First-principles data

With MACE-MPA-0 (machine-learned potential), we obtain for HfO7Sc2Si (Cm) an E_f of -3.46 eV atom⁻¹.
Calculations on InGa4P5 (R3m) with HSE06 hybrid DFT yield an E_f of -0.46 eV atom⁻¹.
With DFT (PBEsol), we obtain for BaRhCu2 (R-3m) an E_f of -0.05 eV atom⁻¹.
Calculations on Al3AsSb2 (P6_3mc) with HSE06 hybrid DFT yield an E_f of -0.36 eV atom⁻¹.
Calculations on Cu4Pt5W (P4/mmm) with BEEF-vdW (remark: doubtful: it includes the strain energy of another functional's geometry) yield an E_f of -0.15 eV atom⁻¹.
Calculations on F6Hg2TlW (Immm) with rev-vdW-DF2 (remark: doubtful: it includes the strain energy of another functional's geometry) yield an E_f of -1.93 eV atom⁻¹.
Calculations on Zr2Pt2GaSb (I-42d) with PET-OMAD-S (machine-learned potential) yield an E_f of -1.01 eV atom⁻¹.
Calculations on AsBa2GeN (P2_1/m) with DFT-LDA (remark: doubtful: it includes the strain energy of another functional's geometry) yield an E_f of -1.00 eV atom⁻¹.
Calculations on Hf4Sb2VZr2 (Amm2) with HSE06 hybrid DFT yield an E_f of -0.42 eV atom⁻¹.
With PET-OMAD-S (machine-learned potential), we obtain for AsHf4P2Sb (P-6m2) an E_f of -1.17 eV atom⁻¹.
With HSE06 hybrid DFT, we obtain for RuTe2Zr6 (P-62m) an E_f of -0.72 eV atom⁻¹.
With DFT (PBEsol), we obtain for W2AlGaSe8 (Cm) an E_f of -0.38 eV atom⁻¹.
Calculations on Al3As2InSb2 (P1) with r2SCAN+SOC (remark: doubtful: it includes the strain energy of another functional's geometry) yield an E_f of -0.37 eV atom⁻¹.
Calculations on Ba2Nb2O8Sr (R-3m) with MS2 (remark: doubtful: it includes the strain energy of another functional's geometry) yield an E_f of -2.93 eV atom⁻¹.
With HSE06 hybrid DFT, we obtain for V3CoNi2 (P4/mmm) (remark: doubtful: it includes the strain energy of another functional's geometry) an E_f of -0.02 eV atom⁻¹.
With GAM, we obtain for Cr2V3W3 (Immm) (remark: doubtful: it includes the strain energy of another functional's geometry) an E_f of 0.02 eV atom⁻¹.
With r2SCAN meta-GGA, we obtain for La4PSSe2 (I4/mmm) an E_f of -2.23 eV atom⁻¹.
With DFT (PBEsol), we obtain for Mn5FeGeGa (Amm2) an E_f of -0.07 eV atom⁻¹.
Calculations on cubic CeO2 with DFT (PBEsol) yield an E_f of -3.50 eV atom⁻¹. As measured, it has a formation enthalpy of -1088.7 kJ/mol (298 K).
Calculations on blue gold (AuIn2) with HSE06 hybrid DFT (remark: doubtful: it includes the strain energy of another functional's geometry) yield an E_f of -0.27 eV atom⁻¹. Experimentally, it has a formation enthalpy of -18 kcal/mol (298.15 K).
Calculations on GeLa2Pd2Si3 (Amm2) with DFT (PBEsol) yield an E_f of -0.93 eV atom⁻¹.
Calculations on Ag2NiPd6Sn3 (C2/m) with SevenNet-l3i5 (machine-learned potential) yield an E_f of -0.37 eV atom⁻¹.
Calculations on FeMnSi (P-62m) with HSE06 hybrid DFT (remark: doubtful: it includes the strain energy of another functional's geometry) yield an E_f of -0.10 eV atom⁻¹.
With vdW-DF, we obtain for CNb2Ti (P6_3/mmc) (remark: doubtful: it includes the strain energy of another functional's geometry) an E_f of -0.32 eV atom⁻¹.